Calculated properties

| compound | case | theory | remark | core-level Hf 4f7/2 binding energy (from the vacuum level of the adsorbate-free surface, calibrated to one measured line) [eV] |
|---|---|---|---|---|
| a-HfO₂ with F coverage of 6.7 nm⁻² | surface Hf atom (bonded to 3 O and 3 F; 2.7 Å below the adsorbate-free surface's top heavy atom) beside intact adsorbed H2O2, θ = 0.84 nm⁻² | HSE06 ΔSCF on r2SCAN+rVV10 geometries | its lab check passed, but had no case like this; one small patch, and a learned potential made the glass; the surface is metastable, as it has a lower form; its calibration, in a metal, may not carry over; a bond of the surface opens; less sure for a transition metal in a compound | 22.80 |